Calculated properties

Q: What does LDA give for the TiCoP (001) surface (Pnma) (10.2 Å film)?
A: The density of states within about 0.2 eV of the Fermi level is 0.805 states/eV per atom.

Q: What does mBEEF give for the Sc2HfNiCu2Al3 (010) surface (Amm2) (12.0 Å film)?
A: The density of states within about 0.2 eV of the Fermi level is 0.624 states/eV per atom.

Q: What does PBEsol give for the TaRu6Ga5 (010) surface (Cmmm) (12.8 Å film)?
A: The density of states within about 0.2 eV of the Fermi level is 0.872 states/eV per atom.

Task: estimate the PBEsol result for the RuZn2Si (10-10) surface (P63/mmc) (6.9 Å film) (remark: doubtful).
Answer: density of states within about 0.2 eV of the Fermi level 0.468 states/eV per atom

Q: What does rVV10 give for a 2D form of Hf2Sn3Se10 (C2/m) (2 layers)?
A: The density of states within about 0.2 eV of the Fermi level is 0.318 states/eV per atom.

Task: estimate the vdW-DF3-opt1 result for the ScRuPtSn (100) surface (I-4m2) (8.6 Å film).
Answer: density of states within about 0.2 eV of the Fermi level 0.482 states/eV per atom

Task: estimate the MS0 result for the (110) surface of Tl2WCl4Br2 (C2/m) (11.4 Å film).
Answer: density of states within about 0.2 eV of the Fermi level 1.173 states/eV per atom

Q: What does BEEF-vdW give for Ti2RhN (R-3m)?
A: The density of states within about 0.2 eV of the Fermi level is 0.829 states/eV per atom and the mean Fermi velocity is 2.867 10⁵ m/s.

Q: What does PBEsol give for the TiTaO4 (010) surface (P2/c) (5.6 Å film)?
A: The density of states within about 0.2 eV of the Fermi level is 0.539 states/eV per atom, the spin polarisation near the Fermi level is 85.53 % and the largest spin moment on one atom is 0.564 μB.

Q: What does r2SCAN give for the La4RhIn (001) surface (C2/c) (8.4 Å film)?
A: The density of states within about 0.2 eV of the Fermi level is 1.202 states/eV per atom.

Task: estimate the HSE06 result for Sr2InSn (Fm-3m).
Answer: density of states within about 0.2 eV of the Fermi level 0.600 states/eV per atom and mean Fermi velocity 7.323 10⁵ m/s

Task: estimate the r2SCAN result for ScWO4 (Cmmm).
Answer: density of states within about 0.2 eV of the Fermi level 0.274 states/eV per atom